First-principles data

Formula & Case & Method & Remark & log10 of the net turnover frequency in s⁻¹ at 150 °C, neglecting competing reactions & log10 of the net turnover frequency in s⁻¹ at 250 °C, neglecting competing reactions & log10 of the net turnover frequency in s⁻¹ at 350 °C, neglecting competing reactions \\
\hline
amorphous SiO2 with 4.1 OH per nm² & reaction O-H* + Ru(dmbd)(CO)3 → O-Ru(CO)3(dmbd·H)* (Ru(dmbd)(CO)3 = tricarbonyl(2,3-dimethylbutadiene)ruthenium) at a full inhibitor layer of bis(dimethylamino)dimethylsilane (bound by SiMe2(NMe2)2 + H* → SiC4H12N* + C2H7N; 2.1 per nm²), less one molecule per cell,, 1.45 nm² cell, gas at 10 Pa & transition-state theory on rev-vdW-DF2//r2SCAN+rVV10 & not checked against measurements; one patch of a glass that a learned potential made; the reference layer relaxed to a lower form; the slab has a lower form; with estimated vibrations & -24.0 & -20.1 & -17.5 \\